DFT results

| Crystal | Symmetry | System | Functional | Remark | Formation enthalpy [eV] |
|---|---|---|---|---|---|
| trigonal TiSnS2Te2 | P3m1, no. 156 | neutral S self-interstitial, 24-atom supercell, referenced to the pure elements | PBE+D3(BJ) | - | -0.06 |
| wurtzite InN | P63mc | neutral N vacancy, 36-atom cell, In-rich | MACE-MPA-0+D3(BJ) (machine-learned potential) | - | 1.28 |
| orthorhombic Hf3ZrO8 | Pmm2, no. 25 | neutral vacancy on the Hf sublattice (site 1 of 2), 24-atom supercell, referenced to the pure elements | rSCAN | doubtful: it includes the strain energy of another functional's geometry | 16.97 |
| monoclinic Al5BP6 | Cm, no. 8 | neutral Al self-interstitial, 36-atom supercell, referenced to the pure elements | SCAN | doubtful: it includes the strain energy of another functional's geometry | 1.49 |